First-principles data

1. Ti6Ru7Be (space group R-3), (3-2-12) surface: r2SCAN meta-GGA surface formation energy 2.76 J m⁻²
2. manganese cobalt arsenide (Mn2CoAs3) (space group P-3m1, No. 164), (01-11) surface plane: r2SCAN meta-GGA surface formation energy 1.04 J m⁻²